Formula, System, Functional, Remark, C_Q (e²qQ/h) of ⁷¹Ga [MHz]
amorphous In-Ga-Zn-O (In:Ga:Zn = 2:1:2), "Ga atom (bonded to 4 O; 2.52 Å from the defect) at interstitial H (charge +1; as a hydroxyl; nearest metals Zn at 2.4 Å, In at 2.5 Å, Ga at 2.5 Å, Ga at 2.5 Å and Zn at 2.6 Å)", HSE06 on r2SCAN geometries, such values missed their lab check; a learned potential made the glass, 24.1